Calculated properties

formula & space group & functional & result \\
\hline
K3Pt6AuB2 & R-3m & r²SCAN & formation energy -0.40 eV/atom \\
distrontium iridium tetroxide (Sr2IrO4) & I4/mmm & r²SCAN & density 7.39 g/cm³; energy above competing phases 26 meV/atom; cohesive energy 5.33 eV/atom; states at Fermi level 0.30 per eV per atom \\